Simulation summary

r2SCAN+rVV10 predicts that LaO (I-43m) has a V/N of 25.8 Å^3/atom. r2SCAN+U gives KPbFeOF<sub>6</sub> (P2<sub>1</sub>/m) a V/N of 16.1 Å^3/atom. r2SCAN predicts that Sc<sub>4</sub>MgC<sub>2</sub>Se (P-6m2) has a V/N of 18.1 Å^3/atom. r2SCAN+U gives double perovskite La<sub>2</sub>CoFeO<sub>6</sub> (P2<sub>1</sub>/c) a V/N of 11.6 Å^3/atom.